Formula & Symmetry & Functional & Formation energy from the elements [eV atom⁻¹] \\
\hline
AlGeHf₂Si & No. 44 & PBEsol & -0.6 \\